Simulation summary

- B8 Cr1 Nb1 (space group C2/m): rSCAN (remark: doubtful: it includes the strain energy of another functional's geometry) energy of mixing from CrB4 and NbB4 in the Immm structure 54.44 meV/atom